Compound	Case	Functional	Remark	Short lattice constant of the pseudocubic cell [Å]	Second-longest pseudocubic lattice parameter [Å]	Largest pseudocubic lattice parameter [Å]
polar orthorhombic (Pca21) Hf0.5Zr0.5O2 with Ca on 3.12% of the cation sites and compensating vacancies on 1.56% of the O sites	clamped to the polar phase's (111) plane at +1% biaxial strain, in its own lowest orientation, one quasi-random Zr16Hf15CaO63 cell	r²SCAN	not checked against measurements	5.079	5.113	5.290
antipolar orthorhombic Pbca Hf0.75Zr0.25O2	stress-free, one quasi-random Hf24Zr8O64 cell	r²SCAN	-	5.016	5.071	5.239
antipolar orthorhombic HfO2 (Pbca) with 3.12 cat.% Al, 3.12 cat.% Gd and charge-compensating oxygen vacancies (1.56% of O sites)	stress-free, one quasi-random Hf30AlGdO63 cell	r²SCAN	not checked against measurements	5.015	5.075	5.226
lutetium-doped HfO2, antipolar orthorhombic phase (Pbca), 12.5% of cation sites doped, 3.12% of oxygen sites vacant as compensation	stress-free, one quasi-random Hf28Lu4O62 cell	LDA	not checked against measurements	4.985	5.049	5.185